metal-insulator-metal stack (amorphous HfO$_2$, TiN(001) electrodes, O excess of 5.2 atoms/nm²), Si on Hf's site (3.1 Å into the amorphous HfO2 from the electrode's outer plane; nearest its centre are Si at 0.0 Å, O at 1.7 Å and O at 1.7 Å) in a stack by PBEsol on r2SCAN geometries (remark: atoms' shifts narrowly missed their lab check; one small model of the interface; the stack has a lower, rebuilt form) → defect-induced O 1s core-level binding energy shift (initial-state approximation, single atom at 1.7 Å from the defect centre, 3rd highest in value of 3 groups there) 0.21 eV, defect-induced O 1s core-level binding energy shift (initial-state approximation, single atom at 1.7 Å from the defect centre, 2nd highest in value of 3 groups there) 0.32 eV, initial-state O 1s core-level shift (CLS) in binding energy due to the defect for a single atom at 1.7 Å from its centre (highest in value of 3 inequivalent sites there) 0.61 eV, initial-state contribution to the defect-induced O 1s binding-energy shift ΔE$_B$, averaged over 2 atoms at a distance of 1.8 Å from the defect center 0.33 eV, defect-induced initial-state ΔE$_B$(Hf 4f) for one atom at a distance of 3.1 Å from the defect center 0.22 eV, defect-induced ΔE$_B$(Hf 4f) (initial state, one atom 3.2 Å from the defect center, lower of 2 distinct values there) 0.10 eV
a-Al$_2$O$_3$/a-InGaZn$_4$O$_7$ stack, C on O's site with added H (charge +4; spin moment 1 μB; 1.6 Å into the amorphous InGaZn4O7 from the interface; nearest its centre are C at 1.5 Å, H at 1.5 Å and Zn at 1.7 Å) in a stack by PBEsol on HSE06 geometries (remark: atoms' shifts narrowly missed their lab check; one small model of the interface; includes a wider rearrangement of the stack; a lower structure may be missing) → defect-induced initial-state ΔE$_B$(O 1s) for one atom at a distance of 3.6 Å from the defect center 1.07 eV, defect-induced initial-state ΔE$_B$(O 1s) for one atom at a distance of 4.0 Å from the defect center 1.35 eV, defect-induced initial-state ΔE$_B$(Zn 2p) for one atom at a distance of 4.2 Å from the defect center 0.89 eV, defect-induced initial-state ΔE$_B$(O 1s) for one atom at a distance of 4.3 Å from the defect center 0.65 eV, defect-induced initial-state ΔE$_B$(Zn 2p) for one atom at a distance of 4.4 Å from the defect center 1.22 eV
orthorhombic Hf0.5Zr0.5O2(100) on amorphous SiO2, O vacancy (charge 0; 3.3 Å into the amorphous SiO2 from the interface; nearest its centre are Si at 1.3 Å, Si at 1.4 Å and O at 2.3 Å) in a stack by PBEsol on HSE06 geometries (remark: atoms' shifts narrowly missed their lab check; one small model of the interface; the alloy is an ordered stand-in) → initial-state contribution to the defect-induced O 1s binding-energy shift ΔE$_B$, averaged over 2 atoms at a distance of 2.6 Å from the defect center 0.00 eV, initial-state contribution to the defect-induced O 1s binding-energy shift ΔE$_B$, averaged over 2 atoms at a distance of 3.5 Å from the defect center 0.01 eV, defect-induced initial-state ΔE$_B$(Si 2p) for one atom at a distance of 3.5 Å from the defect center 0.05 eV, defect-induced initial-state ΔE$_B$(Si 2p) for one atom at a distance of 3.6 Å from the defect center 0.00 eV, defect-induced initial-state ΔE$_B$(O 1s) for one atom at a distance of 3.6 Å from the defect center 0.02 eV, defect-induced initial-state ΔE$_B$(O 1s) for one atom at a distance of 3.7 Å from the defect center -0.04 eV
SiO2 on Si(001), Si dangling bond (backed by two Si and one O) with added F (charge 0; 0.7 Å into the Si from the interface; nearest its centre are F at 0.8 Å, Si at 0.8 Å and O at 2.0 Å) in a stack by PBEsol on HSE06 geometries (remark: atoms' shifts narrowly missed their lab check; one small model of the interface) → defect-induced initial-state ΔE$_B$(O 1s) for one atom at a distance of 3.8 Å from the defect center 0.00 eV, initial-state contribution to the defect-induced Si 2p binding-energy shift ΔE$_B$, averaged over 2 atoms at a distance of 3.9 Å from the defect center 0.02 eV, initial-state contribution to the defect-induced Si 2p binding-energy shift ΔE$_B$, averaged over 2 atoms at a distance of 4.0 Å from the defect center 0.01 eV, defect-induced initial-state ΔE$_B$(O 1s) for one atom at a distance of 4.1 Å from the defect center -0.08 eV, defect-induced initial-state ΔE$_B$(Si 2p) for one atom at a distance of 4.1 Å from the defect center -0.02 eV, defect-induced initial-state ΔE$_B$(O 1s) for one atom at a distance of 4.2 Å from the defect center -0.05 eV
metal-insulator-metal stack (amorphous HfO$_2$, TaN(001) electrodes, O excess of 4.8 atoms/nm²), O vacancy (2.0 Å into the amorphous HfO2 from the electrode's outer plane; nearest its centre are N at 1.2 Å, O at 1.8 Å and Ta at 2.0 Å) in a stack by PBEsol on r2SCAN geometries (remark: atoms' shifts narrowly missed their lab check; one small model of the interface; the stack has a lower, rebuilt form; includes a wider rearrangement of the stack; atoms move off their sites; a lower structure may be missing) → defect-induced initial-state ΔE$_B$(O 1s) for one atom at a distance of 2.8 Å from the defect center 0.03 eV, defect-induced initial-state ΔE$_B$(O 1s) for one atom at a distance of 2.9 Å from the defect center 0.12 eV, defect-induced initial-state ΔE$_B$(N 1s) for one atom at a distance of 3.1 Å from the defect center 0.40 eV, defect-induced initial-state ΔE$_B$(Ta 4f) for one atom at a distance of 3.2 Å from the defect center 0.39 eV, defect-induced initial-state ΔE$_B$(N 1s) for one atom at a distance of 3.2 Å from the defect center -0.25 eV, defect-induced initial-state ΔE$_B$(O 1s) for one atom at a distance of 3.4 Å from the defect center 0.10 eV
(001)-oriented monoclinic HfO$_2$ on amorphous SiO$_2$, interstitial H (charge +1; 0.4 Å into the amorphous SiO2 from the interface; nearest its centre are H at 0.0 Å, O at 1.0 Å and O at 2.2 Å) in a stack by PBEsol on HSE06 geometries (remark: atoms' shifts narrowly missed their lab check; one small model of the interface) → defect-induced initial-state ΔE$_B$(O 1s) for one atom at a distance of 1.0 Å from the defect center 1.69 eV, defect-induced initial-state ΔE$_B$(O 1s) for one atom at a distance of 2.2 Å from the defect center 0.43 eV, defect-induced initial-state ΔE$_B$(O 1s) for one atom at a distance of 2.4 Å from the defect center 0.46 eV, defect-induced initial-state ΔE$_B$(Hf 4f) for one atom at a distance of 2.5 Å from the defect center 0.69 eV, defect-induced initial-state ΔE$_B$(Hf 4f) for one atom at a distance of 2.6 Å from the defect center 0.70 eV, defect-induced initial-state ΔE$_B$(O 1s) for one atom at a distance of 2.8 Å from the defect center 0.30 eV
a-Al$_2$O$_3$/a-InGaZnO$_4$ stack, O vacancy (charge +2; 0.4 Å into the amorphous Al2O3 from the interface; nearest its centre are O at 1.3 Å, In at 2.1 Å and Al at 2.2 Å) in a stack by PBEsol on HSE06 geometries (remark: atoms' shifts narrowly missed their lab check; one small model of the interface; includes a wider rearrangement of the stack; atoms move off their sites) → defect-induced initial-state ΔE$_B$(O 1s) for one atom at a distance of 3.1 Å from the defect center 0.15 eV, defect-induced ΔE$_B$(O 1s) (initial state, one atom 3.2 Å from the defect center, lower of 2 distinct values there) 0.01 eV, initial-state O 1s core-level shift (CLS) in binding energy due to the defect for a single atom at 3.2 Å from its centre (higher in value of 2 inequivalent sites there) 0.74 eV, defect-induced initial-state ΔE$_B$(O 1s) for one atom at a distance of 3.6 Å from the defect center 1.14 eV, defect-induced initial-state ΔE$_B$(Al 2p) for one atom at a distance of 3.6 Å from the defect center -0.32 eV
SiO$_2$ on polar 4H-SiC surfaces, O vacancy (charge +2; 1.7 Å into the amorphous SiO2 from the interface at the C face (000-1) of 4H-SiC; nearest its centre are O at 2.0 Å, Si at 2.0 Å and O at 2.4 Å) in a stack by PBEsol on HSE06 geometries (remark: atoms' shifts narrowly missed their lab check; one small model of the interface) → defect-induced initial-state ΔE$_B$(O 1s) for one atom at a distance of 3.6 Å from the defect center 1.22 eV, defect-induced initial-state ΔE$_B$(O 1s) for one atom at a distance of 3.9 Å from the defect center 0.79 eV, defect-induced initial-state ΔE$_B$(C 1s) for one atom at a distance of 4.0 Å from the defect center 0.95 eV
a-Al$_2$O$_3$/a-SiO$_2$ stack, O vacancy (charge 0; 5.9 Å into the amorphous SiO2 from the interface; nearest its centre are Si at 1.4 Å, Si at 1.5 Å and O at 2.4 Å) in a stack by PBEsol on HSE06 geometries (remark: atoms' shifts narrowly missed their lab check; one small model of the interface) → defect-induced initial-state ΔE$_B$(O 1s) for one atom at a distance of 3.2 Å from the defect center 0.04 eV, defect-induced ΔE$_B$(Si 2p) (initial state, one atom 3.6 Å from the defect center, lower of 2 distinct values there) 0.00 eV, initial-state Si 2p core-level shift (CLS) in binding energy due to the defect for a single atom at 3.6 Å from its centre (higher in value of 2 inequivalent sites there) 0.06 eV, defect-induced initial-state ΔE$_B$(O 1s) for one atom at a distance of 3.7 Å from the defect center -0.02 eV, initial-state contribution to the defect-induced Si 2p binding-energy shift ΔE$_B$, averaged over 2 atoms at a distance of 3.7 Å from the defect center 0.03 eV, initial-state contribution to the defect-induced O 1s binding-energy shift ΔE$_B$, averaged over 2 atoms at a distance of 4.1 Å from the defect center -0.01 eV
metal-insulator-metal stack (amorphous SiO$_2$, TiN(001) electrodes, O excess of 1.7 atoms/nm²), C on O's site (2.7 Å into the amorphous SiO2 from the electrode's outer plane; nearest its centre are C at 0.0 Å, Si at 1.7 Å and Si at 1.8 Å) in a stack by PBEsol on r2SCAN geometries (remark: atoms' shifts narrowly missed their lab check; one small model of the interface; atoms move off their sites) → defect-induced initial-state ΔE$_B$(O 1s) for one atom at a distance of 2.9 Å from the defect center -0.37 eV, defect-induced initial-state ΔE$_B$(N 1s) for one atom at a distance of 2.9 Å from the defect center -0.08 eV, defect-induced initial-state ΔE$_B$(Ti 2p) for one atom at a distance of 3.0 Å from the defect center 0.09 eV, defect-induced ΔE$_B$(O 1s) (initial state, one atom 3.0 Å from the defect center, lower of 2 distinct values there) -0.84 eV, initial-state O 1s core-level shift (CLS) in binding energy due to the defect for a single atom at 3.0 Å from its centre (higher in value of 2 inequivalent sites there) 0.28 eV, defect-induced initial-state ΔE$_B$(O 1s) for one atom at a distance of 3.1 Å from the defect center -0.46 eV
a-ZrO$_2$/a-Al$_2$O$_3$ stack, O vacancy (charge +2; 5.2 Å into the amorphous Al2O3 from the interface; nearest its centre are O at 1.5 Å, Al at 1.9 Å and Al at 2.1 Å) in a stack by PBEsol on HSE06 geometries (remark: atoms' shifts narrowly missed their lab check; one small model of the interface; includes a wider rearrangement of the stack) → defect-induced initial-state ΔE$_B$(O 1s) for one atom at a distance of 3.4 Å from the defect center 1.39 eV, defect-induced initial-state ΔE$_B$(Al 2p) for one atom at a distance of 3.4 Å from the defect center 0.55 eV, defect-induced initial-state ΔE$_B$(Al 2p) for one atom at a distance of 3.5 Å from the defect center 1.19 eV, defect-induced initial-state ΔE$_B$(O 1s) for one atom at a distance of 3.5 Å from the defect center 1.25 eV, defect-induced initial-state ΔE$_B$(Al 2p) for one atom at a distance of 3.6 Å from the defect center 0.60 eV
HfO2/SiO2 on Si(110), O vacancy (charge 0; 2.5 Å into the amorphous SiO2 from the Si/SiO2 interface at the channel's upper face; nearest its centre are Si at 1.3 Å, Si at 1.3 Å and O at 2.0 Å) in a stack by PBEsol on HSE06 geometries (remark: atoms' shifts narrowly missed their lab check; one small model of the interface) → defect-induced initial-state ΔE$_B$(O 1s) for one atom at a distance of 2.7 Å from the defect center -0.08 eV, defect-induced initial-state ΔE$_B$(O 1s) for one atom at a distance of 2.8 Å from the defect center 0.06 eV, defect-induced initial-state ΔE$_B$(Si 2p) for one atom at a distance of 3.2 Å from the defect center 0.03 eV, defect-induced initial-state ΔE$_B$(Si 2p) for one atom at a distance of 3.4 Å from the defect center 0.04 eV, defect-induced initial-state ΔE$_B$(O 1s) for one atom at a distance of 3.5 Å from the defect center -0.10 eV, defect-induced initial-state ΔE$_B$(O 1s) for one atom at a distance of 3.6 Å from the defect center 0.00 eV